Simulation summary

We ran r²SCAN on an In atom (bonded to 5 O and 1 H; to 6 O without the defect; 1.90 Å from the defect) at an O vacancy with one H 3.8 Å away (charge -1; as H on metal; the missing O was bonded to 3 In and 1 Zn; the metals nearest to the vacant site are Zn at 1.8 Å, In at 1.8 Å, In at 2.2 Å, Zn at 2.9 Å and In at 3.2 Å) in amorphous indium zinc oxide with an atomic In:Zn ratio of 2:1 (remark: not checked against measurements; a learned potential made the glass; it may ionize in a larger cell; metals trap two of the electrons, and in HSE06 such forms are almost never as stable as charge +1; without the cell's charged background, about 0.2 eV higher per unit of positive charge; with the core hole its sign may differ) and found that its ΔE_B(In 1s, initial state) with respect to the pristine-film In average is 0.35 eV and its ΔE_B(In 1s, initial state) with respect to the same site in the defect-free cell is 0.29 eV.

When an In atom (bonded to 6 O; 2.63 Å from the defect) at interstitial H (charge +1; as a hydroxyl; nearest metals In at 2.6 Å, In at 2.6 Å, In at 2.6 Å, In at 2.7 Å and In at 2.8 Å) in amorphous-phase In2O3 is calculated with r²SCAN (remark: not checked against measurements; a learned potential made the glass; without the cell's charged background, about 0.2 eV higher per unit of positive charge; with the core hole its sign may differ), the ΔE_B(In 1s, initial state) with respect to the pristine-film In average is 0.09 eV and the ΔE_B(In 1s, initial state) with respect to the same site in the defect-free cell is 0.11 eV.

We ran r²SCAN on an In atom (bonded to 5 O; 3.60 Å from the defect) at interstitial H (charge -1; as H on metal; nearest metals Zn at 1.6 Å, In at 2.0 Å, In at 2.7 Å, Zn at 2.7 Å and Zn at 2.8 Å) in amorphous indium zinc oxide with an atomic In:Zn ratio of 1:1 (remark: not checked against measurements; a learned potential made the glass; usually not the lowest form at this charge; includes a lasting rearrangement of the glass; without the cell's charged background, about 0.2 eV higher per unit of positive charge; with the core hole its sign may differ) and found that its ΔE_B(In 1s, initial state) with respect to the pristine-film In average is 0.01 eV and its ΔE_B(In 1s, initial state) with respect to the same site in the defect-free cell is 0.01 eV.

We ran r²SCAN on an In atom (bonded to 6 O; 2.68 Å from the defect) (the higher in shift of 2 such) at interstitial H (charge +1; as a hydroxyl; nearest metals In at 2.6 Å, In at 2.7 Å, In at 2.7 Å, In at 3.0 Å and In at 3.1 Å) in amorphous multicomponent oxide with In, Ga and Zn cations in a mole ratio of 4:1:1 (remark: not checked against measurements; a learned potential made the glass; without the cell's charged background, about 0.2 eV higher per unit of positive charge; with the core hole its sign may differ) and found that its ΔE_B(In 1s, initial state) with respect to the pristine-film In average is 0.16 eV and its ΔE_B(In 1s, initial state) with respect to the same site in the defect-free cell is 0.30 eV.

When an In atom (bonded to 6 O; 3.98 Å from the defect) at an O vacancy (charge 0; the missing O was bonded to 2 In and 2 Zn; nearest metals In at 1.5 Å, In at 2.0 Å, Zn at 2.5 Å, Zn at 2.9 Å and Zn at 3.0 Å) in amorphous In-Zn oxide (In:Zn = 1:3) is calculated with r²SCAN (remark: not checked against measurements; a learned potential made the glass; includes a lasting rearrangement of the glass; with the core hole its sign may differ), the ΔE_B(In 1s, initial state) with respect to the pristine-film In average is 0.39 eV and the ΔE_B(In 1s, initial state) with respect to the same site in the defect-free cell is 0.08 eV.

We ran r²SCAN on an In atom (bonded to 5 O and 1 H; to 5 O without the defect; 1.90 Å from the defect) at interstitial H (charge -1; as H on metal; nearest metals In at 1.8 Å, In at 1.9 Å, Zn at 2.2 Å, Zn at 3.5 Å and In at 3.5 Å) in amorphous indium zinc oxide with an atomic In:Zn ratio of 5:1 (remark: not checked against measurements; a learned potential made the glass; usually not the lowest form at this charge; without the cell's charged background, about 0.2 eV higher per unit of positive charge; with the core hole its sign may differ) and found that its ΔE_B(In 1s, initial state) with respect to the pristine-film In average is -0.22 eV and its ΔE_B(In 1s, initial state) with respect to the same site in the defect-free cell is 0.14 eV.

We ran r²SCAN on an In atom (bonded to 4 O and 1 H; to 5 O without the defect; 1.90 Å from the defect) at an O vacancy with one H 4.2 Å away (charge -1; as H on metal; the missing O was bonded to 2 In and 2 Zn; the metals nearest to the vacant site are In at 1.6 Å, Zn at 2.0 Å, Zn at 2.5 Å, In at 3.1 Å and Zn at 3.3 Å) in amorphous indium zinc oxide with an atomic In:Zn ratio of 1:2 (remark: not checked against measurements; a learned potential made the glass; it may ionize in a larger cell; metals trap two of the electrons, and in HSE06 such forms are almost never as stable as charge +1; without the cell's charged background, about 0.2 eV higher per unit of positive charge; with the core hole its sign may differ) and found that its ΔE_B(In 1s, initial state) with respect to the pristine-film In average is 0.08 eV and its ΔE_B(In 1s, initial state) with respect to the same site in the defect-free cell is -0.06 eV.

We ran r²SCAN on an In atom (bonded to 6 O and 1 H; to 6 O without the defect; 1.97 Å from the defect) at interstitial H (charge -1; as H on metal; nearest metals Zn at 1.7 Å, In at 2.0 Å, Zn at 2.8 Å, In at 3.3 Å and Zn at 3.4 Å) in amorphous multicomponent oxide with In, Ga and Zn cations in a mole ratio of 1:1:4 (remark: not checked against measurements; a learned potential made the glass; usually not the lowest form at this charge; without the cell's charged background, about 0.2 eV higher per unit of positive charge; with the core hole its sign may differ) and found that its ΔE_B(In 1s, initial state) with respect to the pristine-film In average is 0.06 eV and its ΔE_B(In 1s, initial state) with respect to the same site in the defect-free cell is -0.08 eV.

We ran r²SCAN on an In atom (bonded to 6 O; 3.02 Å from the defect) at interstitial H (charge +1; as a hydroxyl; nearest metals Zn at 2.6 Å, In at 2.6 Å, In at 2.7 Å, In at 2.7 Å and In at 2.8 Å) in amorphous multicomponent oxide with In, Ga and Zn cations in a mole ratio of 5:1:3 (remark: not checked against measurements; a learned potential made the glass; without the cell's charged background, about 0.2 eV higher per unit of positive charge; with the core hole its sign may differ) and found that its ΔE_B(In 1s, initial state) with respect to the pristine-film In average is 0.25 eV and its ΔE_B(In 1s, initial state) with respect to the same site in the defect-free cell is 0.06 eV.

When an In atom (bonded to 6 O; 3.06 Å from the defect) at interstitial H (charge -1; as a hydroxyl; nearest metals In at 2.7 Å, In at 2.8 Å, In at 2.8 Å, In at 3.0 Å and In at 3.0 Å) in amorphous multicomponent oxide with In, Ga and Zn cations in a mole ratio of 10:1:1 is calculated with r²SCAN (remark: not checked against measurements; a learned potential made the glass; metals trap two of the electrons, and in HSE06 such forms are almost never as stable as charge +1; includes a lasting rearrangement of the glass; without the cell's charged background, about 0.2 eV higher per unit of positive charge; with the core hole its sign may differ), the ΔE_B(In 1s, initial state) with respect to the pristine-film In average is -0.39 eV and the ΔE_B(In 1s, initial state) with respect to the same site in the defect-free cell is 0.07 eV.

We ran r²SCAN on an In atom (bonded to 5 O; 3.93 Å from the defect) at an O vacancy (charge 0; the missing O was bonded to 3 Ga; nearest metals Ga at 1.5 Å, Ga at 1.7 Å, Ga at 2.5 Å, Ga at 3.3 Å and Ga at 3.5 Å) in amorphous multicomponent oxide with In, Ga and Zn cations in a mole ratio of 1:4:1 (remark: not checked against measurements; a learned potential made the glass; with the core hole its sign may differ) and found that its ΔE_B(In 1s, initial state) with respect to the pristine-film In average is -0.12 eV and its ΔE_B(In 1s, initial state) with respect to the same site in the defect-free cell is 0.02 eV.

When an In atom (bonded to 6 O; 3.42 Å from the defect) (the higher in shift of 2 such) at interstitial H (charge -1; as H on metal; nearest metals Ga at 1.6 Å, Ga at 2.9 Å, In at 3.4 Å, In at 3.4 Å and Ga at 3.5 Å) in amorphous indium gallium oxide with an atomic In:Ga ratio of 1:5 is calculated with r²SCAN (remark: not checked against measurements; a learned potential made the glass; usually not the lowest form at this charge; without the cell's charged background, about 0.2 eV higher per unit of positive charge; with the core hole its sign may differ), the ΔE_B(In 1s, initial state) with respect to the pristine-film In average is 0.10 eV and the ΔE_B(In 1s, initial state) with respect to the same site in the defect-free cell is 0.07 eV.

When an In atom (bonded to 6 O and 1 H; to 6 O without the defect; 2.08 Å from the defect) at interstitial H (charge -1; as H on metal; nearest metals In at 1.9 Å, In at 2.1 Å, Zn at 2.7 Å, Zn at 2.9 Å and In at 3.1 Å) in amorphous In-Ga-Zn oxide (In:Ga:Zn = 5:1:6) is calculated with r²SCAN (remark: not checked against measurements; a learned potential made the glass; usually not the lowest form at this charge; without the cell's charged background, about 0.2 eV higher per unit of positive charge; with the core hole its sign may differ), the ΔE_B(In 1s, initial state) with respect to the pristine-film In average is -0.09 eV and the ΔE_B(In 1s, initial state) with respect to the same site in the defect-free cell is -0.10 eV.

When an In atom (bonded to 5 O; 3.74 Å from the defect) at interstitial H (charge +1; as a hydroxyl; nearest metals Ga at 2.3 Å, Ga at 2.5 Å, In at 2.7 Å, In at 2.8 Å and Ga at 3.3 Å) in amorphous indium gallium oxide with an atomic In:Ga ratio of 1:1 is calculated with r²SCAN (remark: not checked against measurements; a learned potential made the glass; includes a lasting rearrangement of the glass; without the cell's charged background, about 0.2 eV higher per unit of positive charge; with the core hole its sign may differ), the ΔE_B(In 1s, initial state) with respect to the pristine-film In average is -0.01 eV and the ΔE_B(In 1s, initial state) with respect to the same site in the defect-free cell is 0.01 eV.

We ran r²SCAN on an In atom (bonded to 4 O; to 5 O without the defect; 2.74 Å from the defect) at an O vacancy (charge +2; the missing O was bonded to 2 In, 1 Ga and 1 Zn; nearest metals Zn at 2.3 Å, In at 2.5 Å, In at 2.7 Å, Ga at 2.9 Å and In at 3.1 Å) in amorphous In-Ga-Zn oxide (In:Ga:Zn = 3:1:1) (remark: not checked against measurements; a learned potential made the glass; without the cell's charged background, about 0.2 eV higher per unit of positive charge; with the core hole its sign may differ) and found that its ΔE_B(In 1s, initial state) with respect to the pristine-film In average is 0.27 eV and its ΔE_B(In 1s, initial state) with respect to the same site in the defect-free cell is 0.03 eV.

We ran r²SCAN on an In atom (bonded to 5 O; 3.83 Å from the defect) at an O vacancy (charge +2; the missing O was bonded to 3 In and 1 Ga; nearest metals Ga at 2.0 Å, In at 2.3 Å, In at 2.7 Å, In at 2.8 Å and In at 3.1 Å) in amorphous indium gallium oxide with an atomic In:Ga ratio of 3:1 (remark: not checked against measurements; a learned potential made the glass; without the cell's charged background, about 0.2 eV higher per unit of positive charge; with the core hole its sign may differ) and found that its ΔE_B(In 1s, initial state) with respect to the pristine-film In average is 0.66 eV and its ΔE_B(In 1s, initial state) with respect to the same site in the defect-free cell is 0.27 eV.